DFT results

crystal	symmetry	system	functional	remark	result
LuNi₄As₂	P4₂/mnm, no. 136	r2SCAN structure	PBEsol + Boltzmann transport with a constant mean free path	not checked against measurements	Δρ⊥/ρ0 (orbital, averaged over three axes, Bλ = 100 T·nm) 3.3 %; Δρ⊥/ρ0 (orbital, averaged over three axes, Bλ = 1000 T·nm) 58 %; longitudinal orbital MR ratio [ρ(B) − ρ(0)]/ρ(0) at Bℓ = 100 T nm, three-axis mean 1.6 %; longitudinal orbital MR ratio [ρ(B) − ρ(0)]/ρ(0) at Bℓ = 1000 T nm, three-axis mean 22 %
Ir4 cluster on a (101)-oriented α-cristobalite SiO₂ substrate with an areal density of 4.9 Si-CH₃/nm²	-	unreacted with the surface	HSE06+D3(BJ)//r2SCAN+rVV10	the same calculation in r2SCAN+rVV10 missed its lab check; rests on an intact structure that is metastable against reacting with the surface	energy of the heaped or upright form less the flat-lying form -1.40 eV